First-principles data

r2SCAN+rVV10 gives SnGe (C2/m) (under 8 GPa pressure) a theoretical minimum direct energy gap of 0.389 eV. r²SCAN gives ZrHf2Ru (P4mm) a product of resistivity and electron mean free path in the ab plane of 9.041 10⁻¹⁶ Ω m² and a ρλ along the c-axis of 15.80 10⁻¹⁶ Ω m².